Calculated properties

Crystal & Case & Method & Remark & Core-level Zn 2p3/2 binding-energy shift (relative to the substrate's own line) [eV] \\
\hline
amorphous InGaZnO4 with 6.9 OH per nm² & Zn atom (bonded to 2 C, and to O of the surface) of intact adsorbed ZnMe2, coverage 0.86 per nm² & PBEsol ΔSCF on r²SCAN+rVV10 geometries & its lab check passed, but had no case like this; one small patch, and a learned potential made the glass; the surface is metastable, as it has a lower form & 0.64 \\